DFT results

With r2SCAN with spin–orbit coupling, we obtain for Sc4Co2RhGa (space group R-3m, #166) a magnetocrystalline anisotropy energy per unit volume of 0.18 MJ/m³ and a MAE of 0.077 meV per magnetic atom.